Compound & Space group & System & Functional & Result \\
\hline
rutile GeO2 & P42/mnm & N on O's site next to a vacancy of O, charge -1, C1 symmetry & PBEsol at r2SCAN's lattice & mean N–Ge distance (defect N to 3 Ge neighbours) 1.830 Å \\
diamond-cubic Ge & - & pair made of substitutional In and substitutional N, at the measured lattice, charge 0, C3v symmetry & RPBE & mean N–Ge distance over 3 neighbors of the defect N atom in a 64-site cell with one k-point 2.071 Å \\